1. magnesium and zirconium co-doped zinc blende GaN, 4.17 at.% Mg and 4.17 at.% Zr on the cation sublattice, no applied stress, one SQS realization with cell contents Ga44Mg2Zr2N48: r²SCAN+rVV10 mean Bader charge of Ga 1.65 e, mean Bader charge of Zr 2.29 e, mean Bader charge of Mg 1.69 e, mean Bader charge of N -1.68 e
2. aminated monoclinic HfO2(001), with 3.8 bridging NH2 and 3.8 bridging OH per nm², recoil ejection of NH2 from the surface, single trajectory, recoil energy 5.858 eV, whole NH2 group kicked along the outward surface normal, 2 N–Hf bonds to the surface, group's N atom 0.82 Å below the topmost atom, 1.06 nm² cell, 0 K: r²SCAN molecular dynamics largest displacement in the slab (as the NH2 comes clear) 0.31 Å
3. gas-phase dissociation c-C4HF7 → C4HF6 (SMILES F[C]1C(F)C(F)(F)C1(F)F) + F, parent molecule: heptafluorocyclobutane: PBE0-D3(BJ)//ωB97X-D3(BJ) (remark: not checked against measurements) bond dissociation energy at 0 K 4.73 eV
4. ZB gallium monoarsenide, oxygen interstitial, under the most favourable growth conditions for the dopant, Δμ_O = -2.88 eV relative to the elemental phase: r²SCAN with HSE06 band edges (remark: a lower state may be missing; not checked against measurements) formation energy with Fermi level at valence band top (charge 0) 2.09 eV, formation energy with Fermi level at valence band top (charge -2) 4.35 eV, formation energy with Fermi level in mid gap 2.09 eV